BaSrSH2 in C2/m was studied in PET-MAD-S 1.6 (machine-learned potential), where its volume equals 23 A^3/atom.